compound	symmetry	method	result
GaLi3P2	No. 72	r2SCAN	gallium 4s occupation number per atom 1.0; Ga 4s-band center vs. VBM (occupied states) -7.29 eV; gallium 4p occupation number per atom 2.0; phosphorus 3p occupation number per atom 4.3; P 3p-band center vs. VBM (occupied states) -2.09 eV
Fe5CoGa2	Pbam	r2SCAN	iron 3d occupation number per atom 6.7; occupied Fe 3d band center relative to the Fermi level -2.84 eV; cobalt 3d occupation number per atom 7.7; occupied Co 3d band center relative to the Fermi level -2.84 eV; gallium 4s occupation number per atom 1.3; occupied Ga 4s band center relative to the Fermi level -7.70 eV
Ni3Ba2O8	No. 12	r²SCAN+U	barium 5p occupation number per atom 5.8; Ba 5p-band center vs. VBM (occupied states) -10.87 eV; nickel 3d occupation number per atom 8.0; Ni 3d-band center vs. VBM (occupied states) -3.89 eV; oxygen 2p occupation number per atom 5.0; O 2p-band center vs. VBM (occupied states) -2.79 eV
RuBrCl5	No. 15	r²SCAN+rVV10	ruthenium 4d occupation number per atom 6.3; Ru 4d-band center vs. VBM (occupied states) -3.08 eV; bromine 4p occupation number per atom 4.9; Br 4p-band center vs. VBM (occupied states) -2.04 eV; chlorine 3p occupation number per atom 5.2; Cl 3p-band center vs. VBM (occupied states) -2.77 eV
C8H16CuN8Ni	No. 2	r²SCAN+rVV10	nitrogen 2p occupation number per atom 3.8; N 2p-band center vs. VBM (occupied states) -4.90 eV; hydrogen 1s occupation number per atom 0.6; H 1s-band center vs. VBM (occupied states) -6.58 eV
Mn2YSi	No. 160	r2SCAN	yttrium 4d occupation number per atom 2.2; occupied Y 4d band center relative to the Fermi level -2.19 eV; manganese 3d occupation number per atom 5.7; occupied Mn 3d band center relative to the Fermi level -3.49 eV; silicon 3p occupation number per atom 3.4; occupied Si 3p band center relative to the Fermi level -3.35 eV
Pt4Mg8B	No. 227	r2SCAN	platinum 5d occupation number per atom 9.3; occupied Pt 5d band center relative to the Fermi level -3.75 eV; boron 2p occupation number per atom 2.9; occupied B 2p band center relative to the Fermi level -4.79 eV
AuRb2AsS4	No. 11	r²SCAN+rVV10	rubidium 4p occupation number per atom 6.0; Rb 4p-band center vs. VBM (occupied states) -10.26 eV; gold 5d occupation number per atom 9.6; Au 5d-band center vs. VBM (occupied states) -3.10 eV; arsenic 4s occupation number per atom 1.4; As 4s-band center vs. VBM (occupied states) -13.10 eV
RuCo3Sr2Ge4	No. 115	r2SCAN	cobalt 3d occupation number per atom 7.9; occupied Co 3d band center relative to the Fermi level -1.88 eV; ruthenium 4d occupation number per atom 7.6; occupied Ru 4d band center relative to the Fermi level -2.42 eV; germanium 4s occupation number per atom 1.5; occupied Ge 4s band center relative to the Fermi level -8.92 eV
GaTaPt2	No. 194	r2SCAN	gallium 4p occupation number per atom 2.5; occupied Ga 4p band center relative to the Fermi level -4.64 eV
Pd2IrMg6	No. 164	r2SCAN	iridium 5d occupation number per atom 8.8; occupied Ir 5d band center relative to the Fermi level -2.12 eV; palladium 4d occupation number per atom 9.6; occupied Pd 4d band center relative to the Fermi level -3.26 eV
Y6PN2S2	No. 12	r2SCAN	yttrium 4d occupation number per atom 1.8; occupied Y 4d band center relative to the Fermi level -2.98 eV; phosphorus 3p occupation number per atom 3.9; occupied P 3p band center relative to the Fermi level -3.14 eV; nitrogen 2p occupation number per atom 4.2; occupied N 2p band center relative to the Fermi level -3.65 eV
Fe2RuGe	Pmmm	r2SCAN	germanium 4p occupation number per atom 3.0; occupied Ge 4p band center relative to the Fermi level -4.78 eV
ReTm2Ba3O9	No. 164	r2SCAN	oxygen 2p occupation number per atom 5.0; occupied O 2p band center relative to the Fermi level -3.89 eV
Ni2Tl2RbF7	No. 139	r²SCAN+U	rubidium 4p occupation number per atom 6.0; Rb 4p-band center vs. VBM (occupied states) -8.08 eV; thallium 6s occupation number per atom 1.8; Tl 6s-band center vs. VBM (occupied states) -2.22 eV; thallium 6p occupation number per atom 0.5; Tl 6p-band center vs. VBM (occupied states) -3.15 eV
C12H14Br2SiZr	No. 15	r²SCAN+rVV10	zirconium 4d occupation number per atom 2.5; silicon 3p occupation number per atom 1.9; carbon 2p occupation number per atom 3.2; hydrogen 1s occupation number per atom 0.7; H 1s-band center vs. VBM (occupied states) -5.46 eV; bromine 4p occupation number per atom 5.4